DFT results

* MgO [Fm-3m], B on Mg's site next to interstitial H, charge 0, atom: O with 5 Mg at 1.95 to 2.07 Å, 2.1 Å from the defect: PBEsol ΔSCF on r²SCAN geometries (remark: such values missed their lab check) O 1s core-electron binding energy shift (ΔCEBE) relative to the pristine lattice -0.88 eV
* gas-phase dissociative electron attachment e⁻ + MoCp2H2 → MoCp2H + H⁻: PBE0-D3(BJ)//ωB97X-D3(BJ) (remark: not checked against measurements) 0 K thermochemical limit for the reaction 2.12 eV
* La(SiH3)Cl⁺ + Cl + 2e⁻ channel in electron ionization of gaseous La(SiH3)Cl2: B2GP-PLYP-D3(BJ)//ωB97X-D3(BJ) (remark: not checked against measurements) 0 K thermochemical limit for the reaction 10.99 eV
* Ga substitutional at the S site of freestanding single-layer GaS: r²SCAN+rVV10+SOC (remark: such values missed their lab check) charge-state transition level (0/−) referenced to the VBM 1.54 eV, charge-state transition level (0/−) under the CBM 1.26 eV, vacuum-aligned ε(0/-1) -4.95 eV, charge-state transition level (−/2−) referenced to the VBM 3.54 eV, charge-state transition level (−/2−) under the CBM -0.73 eV, vacuum-aligned ε(-1/-2) -2.95 eV
* Al2O3, recoiling O atom, corundum structure, PKA coordinated by 4 Al, 190-atom supercell at 0 K, recoil direction about 3° off one of its bonds, toward that neighbor, 3° from the direction to a bonded neighbor, 120° from the c axis, impact parameter 0.1 Å with the Al atom 1.9 Å ahead, single trajectory, PKA energy 42.8 eV: r²SCAN molecular dynamics potential energy relative to the perfect crystal at 27.92 fs 25.68 eV, potential energy relative to the perfect crystal at 42.41 fs 29.62 eV, potential energy relative to the perfect crystal at 63.46 fs 30.07 eV, potential energy relative to the perfect crystal at 92.73 fs 24.31 eV, potential energy relative to the perfect crystal at 139.77 fs 20.09 eV, potential energy relative to the perfect crystal at 209.9 fs 16.57 eV
* amorphous In-Zn mixed oxide with a molar In-to-Zn ratio of 1:3, O atom (bonded to 4 Zn at 1.99 to 2.13 Å), quenched, defect-free, sample ID 1: r²SCAN with semicore states (remark: such values missed their lab check; a learned potential made the glass; the sign means little, as η is near 1) ¹⁷O quadrupole coupling C_Q (eQV_zz/h) 2.69 MHz
* β-Si3N4(0001) with 6.0 OH and 6.0 NH per nm², full inhibitor layer of bis(dimethylamino)dimethylsilane (bound by SiMe2(NMe2)2 + H* → SiC4H12N* + C2H7N), 1.50 nm² cell, 2.0 molecules per nm²: optB88-vdW//r²SCAN+rVV10 (remark: r2SCAN+rVV10 missed its lab check on layers' densities and losses; the slab has a lower form) mean ΔE_r per molecule -1.28 eV, reaction energy of putting back the most weakly held molecule -1.48 eV
* amorphous InGaZnO4 of low density (5.53 g/cm³), O atom (bonded to 2 In and 1 Ga at 1.88 to 2.13 Å), defect-free, quenched sample 4: DFT (r2SCAN) (remark: such values missed their lab check; a learned potential made the glass) ¹⁷O quadrupole coupling C_Q (eQV_zz/h) 4.65 MHz, quadrupole asymmetry parameter η 0.57
* diamond cubic Si, substitutional Au, charge +1, spin 1, about Cs symmetry, nucleus: Si with 3 Si at 2.33 to 2.38 Å and 1 Au at 2.44 Å, 2.44 Å from the atom with the most spin, mean of 2 alike: r²SCAN on HSE06 geometries (remark: the ground state is unsure) spin density integrated over the atom's Voronoi cell 0.213 electrons
* one Ir atom on suspended single-layer 1H-WSe2 with two adjacent Se2 double vacancies, each an empty column: r²SCAN+rVV10 (remark: not checked against measurements; the top is a crossing of two electronic states; assumes that the spin changes freely; leaving the opening costs more) barrier to cross the sheet from its landing position 0.12 eV, energy barrier for passing through the monolayer from its lowest-energy site 0.43 eV
* free pair of neutral nickel and ruthenium atoms, lowest-energy electronic solution found, head-on encounter, energy as E_CM: scalar-relativistic PBE0 (remark: not checked against measurements) distance of closest approach at 1000 eV 0.603 angstrom, distance of closest approach at 3000 eV 0.4292 angstrom
* Si3Ge (P-4m2) with a substitutional Al concentration of 1.9×10²⁰/cm³ (1.56% of Ge lattice sites), neutral dopants arranged periodically in an ordered alloy, fixed undoped r2SCAN cell, without spin-orbit interaction: LAK on r²SCAN geometries (remark: not checked against measurements) M_rms·V_cell for dopant scattering of holes (q = 0.40 Å⁻¹, states 0.08 eV from E_v) 220 eV Å³